Simulation summary

## monoclinic HfTiCo₂B₆ in C2/m
r2SCAN+SOC results
calculated bandgap energy: 0.00 eV

## Ti2Rh3 in Immm
PET-MAD-S 1.6 (machine-learned potential) results
G_Hill: 56.43 GPa
VRH-averaged elastic modulus E: 153.1 GPa
VRH Poisson's ratio: 0.356
longitudinal sound velocity v_l (polycrystalline): 5.258 km/s
transverse sound velocity v_t of the polycrystalline aggregate: 2.486 km/s
elastic Debye temperature θ_D: 339.9 K

## monoclinic Al₂SeSCl₂ in Pm, uniaxial strain ε = -1.2% along [010]
r2SCAN+D3(BJ) results
atomic volume: 24.2 Å^3/atom

## monoclinic ZrTi₂Se₆ in C2/m
r2SCAN+D3(BJ) results
calculated bandgap energy: 0.00 eV